Calculated properties

[DFT-HSE06] KMg2ScS4 (P-3m1): calculated VBM–CBM gap = 3.2 eV
[a model fitted to full electron-phonon transport (PBEsol, on bands fitted to HSE06's)] InS (R3m), carriers: electrons: maximum n-type power factor (direction-averaged, from a model fitted to full matrix elements) = 7.1 μW/(cm K²)